| formula | space group | method | result | experiment |
|---|---|---|---|---|
| rock salt CaO | Fm-3m | r²SCANh | high-frequency dielectric constant ε∞ 3.37 | electronic permittivity = 3.33 (rocksalt) |
| Cu2Sb | P4/nmm | r²SCAN-L | unit-cell edge length a 4.020 Å; lattice parameter c 6.116 Å | a = 3.99, c = 6.09 Å (Cu2Sb type) |
| Li2B4O7 | I41cd | PET-MAD (a learned potential that was trained on r²SCAN), at its own relaxed structure and not DFT's | E_f -2.6 eV per atom | formation enthalpy = -803.6 kcal/mol, or -2.681 eV/atom (polycrystal, 298 K, solution calorimetry) |
| γ-Ni | - | B3LYP | unit-cell edge length a 3.548 Å | a = 3.52 Å |